Calculated properties

amorphous Al2O3 with an amorphous ZrO2 overlayer, Zr atom (bonded to 5 O at 2.00 to 2.13 Å; 2.4 Å from the defect's centre; 0.4 Å into the amorphous ZrO2 from the interface) at an O vacancy (charge 0; 2.0 Å into the amorphous Al2O3 from the interface) in a stack by HSE06 (remark: one small model of the interface) => intrinsic-atomic-orbital (IAO) charge of Zr (ground state) 1.55 e
orthorhombic Hf0.5Zr0.5O2(100) on amorphous SiO2, Zr atom (bonded to 7 O at 2.01 to 2.63 Å; 2.5 Å from the defect's centre; 1.5 Å into the orthorhombic Hf0.5Zr0.5O2 from the interface) at an O vacancy with added N (charge +3; spin moment 2 μB; 0.1 Å into the orthorhombic Hf0.5Zr0.5O2 from the interface) in a stack by HSE06 (remark: one small model of the interface; the alloy is an ordered stand-in; includes a wider rearrangement of the stack; atoms move off their sites) => intrinsic-atomic-orbital (IAO) charge of Zr (ground state) 1.61 e
amorphous SiO2 with an amorphous ZrO2 overlayer, Zr atom (bonded to 1 H at 1.81 Å and 5 O at 2.06 to 2.31 Å; bonded to the added H; 1.0 Å into the amorphous ZrO2 from the interface) at interstitial H (charge -1; 0.4 Å into the amorphous SiO2 from the interface) in a stack by HSE06 (remark: one small model of the interface; includes a wider rearrangement of the stack) => intrinsic-atomic-orbital (IAO) charge of Zr (ground state) 1.48 e